First-principles data

the metathesis reaction Si(OCH₃)₄ + GeH₄ → SiH(OCH₃)₃ + GeH₃OCH₃ in the gas phase was studied in r2SCAN-D4//ωB97X-D3(BJ) (remark: not checked against measurements), where its activation enthalpy at 298 K relative to the separated reactants on the singlet surface equals 148.1 kJ/mol.
Within r2SCAN+rVV10, a free-standing ZrO₂ slab (parent phase: tetragonal P42/nmc, orientation: (101), cation layers: 6) (Miller indices based on a 3.6 × 3.6 × 5.2 Å unit cell, unpassivated, 1 Ca_Zr + 1 V_O per 45 Å² cell, Ca in the first subsurface cation layer) (remark: not checked against measurements; the k-mesh can miss a band edge) is found to have an ionization energy of the surface near the dopants of 6.28 eV, an ionisation potential of the surface furthest from the dopants of 7.14 eV, a dopant-side electron affinity of 2.03 eV, a depth of the conduction band minimum below the vacuum level of the far face of 2.89 eV and a calculated energy gap (counting any surface states) of 4.25 eV.
Within a collision-limit estimate on CCSD(T)//PBE0-D3(BJ), the gas-phase reaction VCl2 → VCl + Cl (remark: not checked against measurements; the program warned about an electronic state; a large T1 diagnostic) is found to have an upper bound on log10(k∞/s⁻¹) at 200 °C of -36.0, an upper bound on log10(k∞/s⁻¹) at 300 °C of -26.8 and an upper bound on log10(k∞/s⁻¹) at 400 °C of -20.3.
Er at a substitutional site in diamond-cubic germanium (charge +1, Er relaxed off the site) was studied in r2SCAN + T-matrix (remark: not checked against measurements; rough, as its electronic state depends on the k-points; sensitive to a small gap between the defect's levels; its structure depends on the supercell's size), where its lowest resonant phonon-scattering frequency, sharp or broad, from the scattering phase shifts equals 1.1 THz.